Sn diffusion along the coincidence interface of Ir(111) with Ti-terminated TiN(111), matched at 16:13 surface cells, rotated by 13.9°, TiN strained by 0.8% and 0.8% by r2SCAN meta-GGA (remark: this method missed its lab check; an idealized interface) => substitutional Sn energy relative to the most stable Sn site there 0.00 eV